DFT results

We ran DFT-HSE06 on O12TaTi5 in #12 and found that its density of states within about 0.4 eV of the Fermi level is 0.343 states/eV per atom.
When Sn_Al (site 3 of 3) in Ag4Al5Ca2 in #69 (1-in-15 replacement) is calculated with BLYP, the density of states within about 0.4 eV of the Fermi level is 0.340 states/eV per atom.
We ran DFT-PBEsol on Cd_Sb in AlC2Hf4Sb in #187 (1-in-4 replacement) and found that its density of states within about 0.4 eV of the Fermi level is 0.329 states/eV per atom.
When a neutral Co vacancy in Zr3Co2In3 in P31m (24-atom cell) is calculated with r2SCAN+rVV10, the density of states within about 0.4 eV of the Fermi level is 0.574 states/eV per atom.
When Pt_Al in Al2Pd in #225 (1-in-32 replacement) is calculated with DFT-r2SCAN (remark: doubtful), the density of states within about 0.4 eV of the Fermi level is 0.359 states/eV per atom.
When P substituting for Te in ScTeSe in Cmcm (12.5% P) is calculated with rMS-RPBEl, the density of states within about 0.4 eV of the Fermi level is 0.187 states/eV per atom.
When Ta7Nb in I4/mmm is calculated with TM, the density of states within about 0.4 eV of the Fermi level is 1.346 states/eV per atom.
When In substituting for Ag (next to 10 Ag and 2 Pd) in Pd2Ag7 in P-31m (1 in 21) is calculated with DFT-HSE06 (remark: doubtful), the density of states within about 0.4 eV of the Fermi level is 0.314 states/eV per atom.
When neutral Mo_i in MoReS8W2 in #44 (calculated in a cell of 24 atoms) is calculated with rVV10 (remark: doubtful: the cells may differ in a second way, such as a distortion that only some of them made, so their differences needn't come from the stated change), the density of states within about 0.4 eV of the Fermi level is 0.339 states/eV per atom.
We ran DFT-r2SCAN on Cd substituting for Mn (next to 4 Nb and 4 Ti) in Ti3NbMn4 in Pmmm (6.25% Cd) (remark: doubtful: the average over energy may be far from the value at the Fermi level itself, and can even change the other way) and found that its density of states within about 0.4 eV of the Fermi level is 0.719 states/eV per atom.
We ran BEEF-vdW on CoSi4 in #139 and found that its density of states within about 0.4 eV of the Fermi level is 0.291 states/eV per atom.
When a neutral Hf-on-Al antisite in Hf2IrAl3 in R-3m (24-atom cell) is calculated with OFR2, the density of states within about 0.4 eV of the Fermi level is 0.693 states/eV per atom.
When Pb_Ga (site 1 of 3) in Ga4NiSr2Zn3 in #21 (1-in-12 replacement) is calculated with DFT-PBEsol, the density of states within about 0.4 eV of the Fermi level is 0.474 states/eV per atom.
When neutral v_Ni (site 1 of 2) in CuGeNi6 in #187 (calculated in a cell of 24 atoms) is calculated with DFT-PBEsol, the density of states within about 0.4 eV of the Fermi level is 1.304 states/eV per atom, the spin polarisation near the Fermi level is -25.31 %, the net spin moment of the cell is 4.262 μB and the largest spin moment on one atom is 0.316 μB.
We ran DFT-HSE06 on neutral H_i in AuLa2Pt2 in #127 (calculated in a cell of 30 atoms) and found that its density of states within about 0.4 eV of the Fermi level is 0.423 states/eV per atom.
We ran DFT-HSE06 on Fe_Mo in Co4MoRh2W in #38 (1-in-4 replacement) and found that its density of states within about 0.4 eV of the Fermi level is 0.406 states/eV per atom, its spin polarisation near the Fermi level is 0.47 %, its net spin moment of the cell is 24.3 μB and its largest spin moment on one atom is 3.453 μB.
When a neutral H interstitial in MnFeNi2 in P4/mmm (32-atom cell) is calculated with DFT-r2SCAN, the density of states within about 0.4 eV of the Fermi level is 0.674 states/eV per atom, the net spin moment of the cell is 0.001 μB and the largest spin moment on one atom is 3.630 μB.
We ran DFT-PBEsol on Ag2FeSc3 in #65 and found that its density of states within about 0.4 eV of the Fermi level is 0.776 states/eV per atom.
When Se8VW3 in #25 is calculated with r2SCAN+D3(BJ) (remark: doubtful: a missing or small moment may come from starting with too little spin, or none), the density of states within about 0.4 eV of the Fermi level is 0.283 states/eV per atom.
When a neutral Mg vacancy in MgAg2Cu in I-4m2 (36-atom cell) is calculated with r2SCAN+SOC, the density of states within about 0.4 eV of the Fermi level is 0.288 states/eV per atom.
When neutral v_Ni (site 1 of 2) in AgAl6CuNi2 in #156 (calculated in a cell of 40 atoms) is calculated with SOGGA, the density of states within about 0.4 eV of the Fermi level is 0.221 states/eV per atom.
We ran DFT-r2SCAN on Cu_Fe (site 1 of 2) in Fe3O4 in #38 (1-in-18 replacement) and found that its density of states within about 0.4 eV of the Fermi level is 0.265 states/eV per atom, its spin polarisation near the Fermi level is 3.61 %, its net spin moment of the cell is 3.011 μB and its largest spin moment on one atom is 3.911 μB.
We ran DFT-r2SCAN on CoFe5Si2 in #115 and found that its density of states within about 0.4 eV of the Fermi level is 0.593 states/eV per atom, its spin polarisation near the Fermi level is -28.48 % and its largest spin moment on one atom is 2.742 μB.
When NbSi4Ti in #12 is calculated with WC, the density of states within about 0.4 eV of the Fermi level is 0.421 states/eV per atom.
We ran SOGGA on neutral O_i in S2Ta3 in #139 (calculated in a cell of 25 atoms) and found that its density of states within about 0.4 eV of the Fermi level is 0.588 states/eV per atom.
When Co3Ni2Cu2 in R3m is calculated with MS-PBEl, the density of states within about 0.4 eV of the Fermi level is 0.793 states/eV per atom, the spin polarisation near the Fermi level is -61.81 % and the largest spin moment on one atom is 1.859 μB.
We ran SOGGA on neutral v_La (14-fold site) in Ge2La5Sn in #69 (calculated in a cell of 32 atoms) and found that its density of states within about 0.4 eV of the Fermi level is 1.081 states/eV per atom.
When Si_Al (site 1 of 4) in Al4AsGa4N7 in #8 (1-in-8 replacement) is calculated with optB88-vdW, the density of states within about 0.4 eV of the Fermi level is 0.101 states/eV per atom.
When MnTa2 in #139 is calculated with r2SCAN+SOC, the density of states within about 0.4 eV of the Fermi level is 0.392 states/eV per atom.
When neutral v_Ni (10-fold site) in GaNi7P2 in #139 (calculated in a cell of 50 atoms) is calculated with DFT-PBEsol, the density of states within about 0.4 eV of the Fermi level is 0.544 states/eV per atom.
When NbSbZr2 in #123 is calculated with WC, the density of states within about 0.4 eV of the Fermi level is 0.714 states/eV per atom.
When Mo_Fe (site 3 of 4) in Co7Fe4Pt3 in #99 (with 25% molybdenum) is calculated with DFT-r2SCAN, the density of states within about 0.4 eV of the Fermi level is 0.627 states/eV per atom, the spin polarisation near the Fermi level is -41.83 %, the net spin moment of the cell is 21.92 μB and the largest spin moment on one atom is 2.884 μB.